Computed values

* one H atom captured in an O vacancy in a-InHfZnO_x (In:Hf:Zn = 3:1:2), site average: HSE06 (relaxed in HSE06) (remark: a learned potential made the glass; not checked against measurements) reaction energy per H of filling the vacancy from H2 gas (negative if favourable) (charge 0 when empty and +1 when filled, Fermi level at the conduction band minimum) -0.29 eV, reaction energy per H of filling the vacancy from H2 gas (negative if favourable) (charge +2 when empty and +1 when filled, Fermi level at the conduction band minimum) -0.47 eV
* Ge–S oxidation by H<sub>2</sub>O<sub>2</sub>(aq) in GeS<sub>2</sub> modeled as the GeH<sub>2</sub>(OH)-SGeH<sub>3</sub> cluster, 3 more waters included explicitly, 1 mol dm⁻³ etchant, oxidation proceeds stepwise: ωB97M-V/SMD//B3LYP-D4 (remark: this method missed its lab check; probably too high, as this functional overestimates saddles with a long O-O bond) Gibbs energy of the first transition state relative to the separated reactants (S-O forms and O-O breaks, 25 °C) 156.7 kJ/mol